Formula, Space group, System, Theory, Density of states within about 0.4 eV of the Fermi energy [states/eV per atom]
rhombohedral C₄HfNb₃, R3̄m, "Ti incorporated on the Hf sublattice (TiHf), 1 out of 4", DFT (r2SCAN), 0.319
rhombohedral CNTaTi, R3m, -, r2SCAN+D3(BJ)-ATM, 0.315